Calculated properties

| compound | functional | remark | result |
|---|---|---|---|
| a single Ni adatom on W(211) | PBEsol | - | distance to the nearest W atom (at its lowest site) 2.36 Å; height above the clean surface's outermost atom (at its lowest site) 0.98 Å; Bader charge (at its lowest site) -0.39 e; magnitude of its Hirshfeld spin moment (at its lowest site) 0.00 μB |
| a single S adatom on bare WC(0001), ending in W | r2SCAN+rVV10 | - | distance to the nearest W atom (at the easiest hop's saddle) 2.37 Å; height above the clean surface's outermost atom (at the easiest hop's saddle) 1.81 Å; Bader charge (at the easiest hop's saddle) -0.91 e; magnitude of its Hirshfeld spin moment (at the easiest hop's saddle) 0.00 μB |
| isolated Os atom on pristine W2N(001) (tetragonal, prototype β-Mo2N) | rev-vdW-DF2 | the adatom is metastable, as it's lower once it enters or rearranges the surface; the surface is metastable, as it has a lower form | distance to the nearest W atom (at its lowest site) 2.55 Å; height above the clean surface's outermost atom (at its lowest site) 1.39 Å; Bader charge (at its lowest site) -0.69 e; magnitude of its Hirshfeld spin moment (at its lowest site) 0.00 μB |